DFT results

Within WC, a (101̄0)-oriented trigonal Co₂Ga₂Ge surface (P3̄m1) (3.4 Å film) is found to have a work function φ of 4.54 eV.
A (0001) slab of Pd₃Rh₂ (about 11 Å thick ({111} on the underlying cubic axes)) was studied in hybrid DFT (HSE06), where its work function φ equals 5.08 eV.
Within DFT-PBEsol, a (100) slab of Co₃Pd₂Pt (about 11 Å thick (on the ordered crystal's own axes)) is found to have a work function φ of 4.91 eV.
Within rev-vdW-DF2, a sheet of Lu2SnCl2 (P-3m1) (1 layer) is found to have a work function φ of 3.70 eV.
a (100)-oriented orthorhombic GaPd₂Sr₂ surface (Immm) (8.6 Å film) was studied in DFT-PBEsol, where its work function φ equals 2.83 eV.
A (010) slab of In₃IrRh₂ (about 13 Å thick ({110} on the underlying cubic axes)) was studied in HISS+SOC, where its work function φ equals 4.70 eV.
a (001)-oriented monoclinic AgAuSn₂ surface (P2₁/m) (21.1 Å film) was studied in r²SCAN+SOC, where its work function φ equals 4.24 eV.
Within DFT (LDA), a (101)-oriented tetragonal NiRu₂Y₃ surface (P4/mmm) (9.6 Å film) is found to have a work function φ of 3.46 eV.